r2SCAN+U, scaled to measurement gives NaRa3SbO6 (R-3c) (ion: Mn4+) an energy of Mn⁴⁺'s ²E line from r2SCAN+U of 1.88 eV.
r2SCAN+U, scaled to measurement gives pyrochlore Lu2Ti2O7 (ion: Mn4+) an energy of Mn⁴⁺'s ²E line from r2SCAN+U of 1.84 eV.
r2SCAN+U, scaled to measurement predicts that Ba2InNbO6 (Fm-3m) has an energy of Mn⁴⁺'s ²E line from r2SCAN+U of 1.85 eV.
r2SCAN+U, scaled to measurement predicts that Mg2InNbO6 (R3) (ion: Mn4+) has an energy of Mn⁴⁺'s ²E line from r2SCAN+U of 1.85 eV.
r2SCAN+U, scaled to measurement predicts that KBa3SbO6 (R-3c) has an energy of Mn⁴⁺'s ²E line from r2SCAN+U of 1.88 eV.
r2SCAN+U, scaled to measurement predicts that titanite-type CaAlTaO5 has an energy of Mn⁴⁺'s ²E line from r2SCAN+U of 1.81 eV.